DFT results

| formula | space group | system | method | remark | result |
|---|---|---|---|---|---|
| amorphous InGaZnO4 | - | Ga atom (bonded to 4 O at 1.83 to 1.86 Å) (the higher in coupling of 2 such), defect-free, quenched sample 8 | LAK on r2SCAN geometries | such values missed their lab check; a learned potential made the glass | quadrupole coupling C_Q of ⁷¹Ga 14.7 MHz |
| (0001) Al₀.₂₅Ga₀.₇₅N capped with Al₂O₃ | - | Al atom (bonded to 3 O at 1.71 to 2.20 Å and 1 N at 1.90 Å; 2.5 Å from the defect's centre; 1.0 Å into the amorphous Al2O3 from the interface at the N face (000-1) of Al0.25Ga0.75N) at an O vacancy (charge +2; 1.1 Å into the amorphous Al2O3 from the interface at the N face (000-1) of Al0.25Ga0.75N) in a stack | r2SCAN ΔSCF on HSE06 geometries | atoms' shifts narrowly missed their lab check; one small model of the interface; the glass has partly ordered; includes a wider rearrangement of the stack; the frozen core made Al's shifts 12% off in test molecules; not converged with the cell's size | core-level Al 2p binding-energy shift (relative to the same atom without the defect) 1.50 eV |
| gas-phase protolysis Ni(CH2CHCH2)Cp + HCl → Ni(CH2CHCH2)Cl + CpH | - | - | PW6B95-D3(BJ)//ωB97X-D3(BJ) | the same calculation in ωB97M-V missed its lab check on transition metals' reaction enthalpies | reaction enthalpy at 298 K 47.8 kJ/mol |
| the reactant complex of the gas-phase reaction Ru(EtCp)(dmpd) + C6H5OH → Ru(OC6H5)(dmpd) + EtCpH | - | singlet; second reactant: a molecular model of a phenolic hydroxyl; surface modeled: an oxidised carbon mask, or a resist; EtCpH: 1-ethylcyclopentadiene, dmpd: 2,4-dimethylpentadienyl | r2SCAN-D4//ωB97X-D3(BJ) | not checked against measurements | enthalpy at 298 K relative to the separated reactants -37.7 kJ/mol |
| gas-phase reaction of Co(CH₂CHCH₂)(CO)₂ with HCl giving the oxidative-addition product CoH(CH₂CHCH₂)Cl(CO)₂ | - | - | ωB97X-D3(BJ) | - | activation entropy at 298 K and 1 bar (from separated reactants, singlet path) -144.8 J/(mol K); zero-point contribution to the activation enthalpy (from separated reactants, singlet path) 2.0 kJ/mol |
| amorphous SiO2 with 4.1 OH per nm² | - | Mo(CO)6 adsorbed on a full inhibitor layer of acetic acid (bound by AcOH + OH* → C2H3O2* + H2O; 3.4 per nm²), 1.45 nm² cell | optB88-vdW//r2SCAN+rVV10 | not checked against measurements; one patch of a glass that a learned potential made; the slab has a lower form | molecular adsorption energy (negative if bound) -0.85 eV |
| Os (osmium) | P6₃/mmc, No. 194 | embedded four-layer slab with cubic stacking on (0001), both interfaces combined | PBEsol on r2SCAN geometries | not checked against measurements | fault energy 1566 mJ/m² |
| gas-phase reaction Al(CH3CH(CH3)O)(CH3)2 + B(OH)(OSiH3)2 → Al(OB(OSiH3)2)(CH3CH(CH3)O)(CH3) + CH4 | - | second reactant: a molecular model of boron's hydroxyl; surface modeled: silica | r2SCAN-D4//ωB97X-D3(BJ) | not checked against measurements; the new group bends back onto the metal, which a surface may not allow | reaction enthalpy at 298 K -174.9 kJ/mol |